First-principles data

Mn3ZnSeTe3 (P3m1) / HSE06 / largest atomic spin magnetic moment 4.558 μB
Ta4Mo3 (I4/mmm), +2% uniaxial strain along [100] / r²SCAN / mean density of states in a window of roughly ±0.2 eV centred on EF 0.813 states/eV per atom / strain-induced change in total energy 4.376 meV per atom / applied uniaxial stress (σ > 0 for tension) 4.705 GPa
AgCu7O4 (C2/m) / rSCAN / reciprocal of the direction-averaged inverse hole effective mass 0.655 mₑ
U2Cu2In (P4/mbm) / MACE-MPA-0 (machine-learned potential) (remark: not the ground state) / C11 56.67 GPa / C12 133.2 GPa / C13 58.01 GPa / C33 150.0 GPa / C44 47.24 GPa
ordered Ga1.75Al0.25NP (P3m1) / PET-OMat-S (machine-learned potential) / volume per atom 16 Å^3/atom
Ag2ZnI4 (Aem2) / GFN1-xTB (tight binding) / Debye temperature from elastic constants 116.3 K
Cu2CdGeSe4 (P1) / BEEF-vdW (remark: doubtful: it includes the strain energy of another functional's geometry) / formation energy from the elements -0.3 eV per atom
RbCrSe2O8 (P-3), on the lattice of RbCrS2O8 / HSE06 / calculated VBM–CBM gap 5.0 eV
ordered NbMnNiAl0.75Ga0.25 (P-43m) / HSE06 / calculated VBM–CBM gap 0.0 eV
Mo2Co5Rh (Amm2) / HSE06 / total magnetic moment per atom 0.8 Bohr magnetons per atom
Mg2ZrRu4Ge (P4/mmm) / PBEsol+DMFT / highest long-lived on-site d-electron moment in the paramagnetic (PM) phase 0.157 μB / maximum equal-time d-shell moment 1.428 μB / mass enhancement factor 1.228
CaBi2GeO6 (R3) / SevenNet-0 (machine-learned potential) / lowest optical-branch frequency at the BZ center (negative for an imaginary mode) 76.92 cm⁻¹
Ti6MnCo (Cmmm) / PET-MAD-S 1.6 (machine-learned potential) / relative energy E_rel (reference: I4/mmm ordering) -1.809 meV per atom
Ti8C2N3 (C2/m) / WC / mean density of states in a window of roughly ±0.4 eV centred on EF 0.524 states/eV per atom
NiWSb2 (P63/mmc) / MACE-MPA-0 (machine-learned potential) / isotropic shear modulus μ (Hill approximation) 42.28 GPa / Hill-averaged Young's modulus 113.3 GPa / C11 139.0 GPa / C12 92.94 GPa / C13 107.7 GPa / C33 195.5 GPa
CdTeMoO6 (P-421m), +2% uniaxial strain along [110] / HSE06 / calculated direct gap Eg,dir 4.397 eV [lab value: unstrained CdTeMoO6 (tetragonal, P-421m): band gap = 3.59 eV]
ordered Cd0.75Mg0.25S0.5Te0.5 (Pmm2), +1.6% biaxial strain in the (100) plane / PBEsol / electron band mass 0.10 mₑ
VPdS2 (P-6m2) / r²SCAN / Debye temperature from elastic constants 410.1 K
TiMo2Se2Te4 (P3m1) / MS1 (remark: doubtful: the gap is so narrow that the bands may be crossed or inverted) / calculated direct gap Eg,dir 0.270 eV
MgNb3Ir2NiIn2 (Amm2), on the lattice of MgZr3Ir2NiIn2 / HSE12s / mean density of states in a window of roughly ±0.2 eV centred on EF 0.411 states/eV per atom
ZnInPS (R3m) / N12 / Debye temperature from elastic constants 322.7 K
OsAlO4 (P21/c) / r²SCAN (remark: doubtful) / formation energy from the elements -2.0 eV per atom
HfMoSiC3 (P3m1) / PET-OMat-S (machine-learned potential) / B0 178 GPa
GdScCu4 (Pmna) / r²SCAN (remark: doubtful: it includes the strain energy of another functional's geometry) / formation energy from the elements -0.2 eV per atom
KAg3ZrSe2S2 (Cmm2), +1% biaxial strain in the (001) plane / r2SCAN0 / calculated VBM–CBM gap 3.0 eV
ordered Cd0.25Hg0.75Te (I-42m), +1% biaxial strain in the (100) plane / HSE06 / calculated VBM–CBM gap 0.2 eV
TlSnBi (I4mm) / HSE06 / calculated VBM–CBM gap 0.0 eV
Zr2W2N3 (C2/m) / PBEsol / mean density of states in a window of roughly ±0.2 eV centred on EF 0.254 states/eV per atom
ordered CdSe0.125S0.375Te0.5 (Pm) / PET-MAD-S 1.6 (machine-learned potential) / volume per atom 30 Å^3/atom
Mn8Sn (I4/mmm), +1% uniaxial strain along [001] / PBEsol / mean density of states in a window of roughly ±0.2 eV centred on EF 1.157 states/eV per atom / strain-induced change in total energy 0.708 meV per atom / applied uniaxial stress (σ > 0 for tension) 1.912 GPa
CuAlS2 (P42/m) / r²SCAN / C13 4.47 GPa / C33 72.03 GPa / C44 4.14 GPa / VRH Poisson's ratio 0.256 / polycrystalline P-wave velocity 3.002 km s⁻¹ / vt (polycrystal) 1.720 km s⁻¹
C14H4Se12 (P-1), on the lattice of C14H4S12 / evGW0@PBEsol / calculated direct gap Eg,dir 1.764 eV